Computed values

## Rh3Si (I4/mcm)
r²SCAN+SOC results
theoretical band gap: 0.00 eV